[r2SCAN] SrHOI(010) surface in Pnma, 6.3 Å slab: electron affinity = 1.53 eV
[PBEsol] Sn2GeSe3 in P3m1, neutral selenium antisite on the tin site (site 2 of 2), calculated in a cell of 24 atoms: mean outward shift of the defect site's first shell of neighbours = 0.050 Å, largest shift of a host atom = 0.181 Å
[PBEsol] LaRhPdGa2 in I-4m2, gold dopant on a palladium site, site fraction 1/5: density of states within about 0.4 eV of the Fermi level = 0.620 states/eV per atom
[r2SCAN] Zr2NiSi3 in Fmmm: lattice constant a = 7.401 Å, lattice constant b = 7.703 Å, lattice constant c = 13.33 Å